Simulation summary

Within r²SCAN+rVV10, the reaction O-H* + MoO2Cl2 → O-MoO2Cl* + HCl at a full inhibitor layer of bis(dimethylamino)dimethylsilane (bound by SiMe2(NMe2)2 + H* → SiC4H12N* + C2H7N; 2.0 per nm²), less one molecule per cell, on amorphous MoO3 with 4.1 OH per nm² (a model of molybdenum's native oxide) (1.46 nm² cell) (remark: one patch of a glass that a learned potential made) is found to have a Bader charge of the reacting H atom at the transition state of 0.49 e, a Bader charge of the reacting Mo atom at the transition state of 2.57 e and a Bader charge of the reacting Cl atom at the transition state of -0.48 e.

The reaction Ru(chd)(CO)2* + H2 → Ru(chd)(CO)(H2)* + CO on TiN(111), with a full layer of O in the places of the next N, and H on one O in three, carrying the product of Ru(chd)(CO)3 → Ru(chd)(CO)2* + CO (0.93 nm² surface unit cell) was studied in RPBE//r²SCAN+rVV10 (remark: not checked against measurements; the ligand could probably leave far faster unaided; the saddle may be that of another motion), where its activation barrier (from the adsorbed state) equals 1.70 eV, its transition-state energy (relative to the separated reactants) equals 1.70 eV and its largest barrier from a minimum on the path itself equals 2.06 eV.